{"formula": "InGaZnO4 in a low-density amorphous state at 5.24 g/cm³", "case": "O atom (neighbours Ga at 1.92 Å (which has 3 O), Zn at 1.93 Å (3 O), Zn at 1.94 Å (4 O), Zn at 2.08 Å (4 O); 2.83 Å from the defect) at an O vacancy (charge 0; the missing O was bonded to 2 Ga and 1 Zn; nearest metals Ga at 1.5 Å, Ga at 1.6 Å, Zn at 1.9 Å, Zn at 3.1 Å and Ga at 3.7 Å)", "xc": "HSE06 on r²SCAN geometries", "remark": "such values missed their lab check; a learned potential made the glass", "oxygen-17 quadrupolar coupling C_Q [MHz]": 2.81, "η (EFG)": 0.77}